Calculated properties

At the harmonic transition-state theory on r2SCAN+rVV10//rev-vdW-DF2 level, the CCHCHC(CC)CC* fragmentation step giving CCHCHCCC* + C2* on an Ru(10-11) slab (remark: the same calculation in rev-vdW-DF2 missed its lab check on barriers; the barrier may be far too high, as the path may not begin at the reactant's lowest pose) shows a log10 k_fwd (s⁻¹) at 200 °C of 1.5, a log10 k_fwd (s⁻¹) at 300 °C of 3.7, a log10 k_fwd (s⁻¹) at 400 °C of 5.2 and a log10 of the site-normalized backward rate constant in s⁻¹ at unit coverages, 300 °C of -1.7.
At the harmonic transition-state theory on RPBE//rev-vdW-DF2 level, the elementary step CH2CC* + O* → CHCC* + OH* on Mo(321) shows a log10 of the forward rate constant in site⁻¹ s⁻¹ at 200 °C and unit coverages of -1.9, a log10 of the forward rate constant in site⁻¹ s⁻¹ at 300 °C and unit coverages of 0.7, a log10 of the forward rate constant in site⁻¹ s⁻¹ at 400 °C and unit coverages of 2.5 and a log10 of the site-normalized backward rate constant in s⁻¹ at unit coverages, 300 °C of 1.9.
At the harmonic transition-state theory on rev-vdW-DF2 level, the reaction SiCl3OC(CH3)(CHC(CH3)(O))* → acac* + SiCl3* on Ni/Si-terminated NiSi(111) (acac: acetylacetonate) (remark: this method missed its lab check on barriers; a lower, chelated state may have been missed; only an estimate, as no saddle converged) shows a log10 k_fwd (s⁻¹) at 200 °C of 1.2, a log10 k_fwd (s⁻¹) at 300 °C of 3.2 and a log10 k_fwd (s⁻¹) at 400 °C of 4.6.
According to harmonic transition-state theory on optB88-vdW//rev-vdW-DF2, the elementary step Ta(CH3O)3(NH2)* → Ta(CH3O)3(NH)* + H* on the N-terminated (10-11) surface of ε-phase TaN (remark: the same calculation in rev-vdW-DF2 missed its lab check on barriers; a stray imaginary mode, so a lower structure may lie near) has a log10 k_fwd (s⁻¹) at 200 °C of 3.2, a log10 k_fwd (s⁻¹) at 300 °C of 5.0, a log10 k_fwd (s⁻¹) at 400 °C of 6.3 and a log10 of the site-normalized backward rate constant in s⁻¹ at unit coverages, 300 °C of -3.3.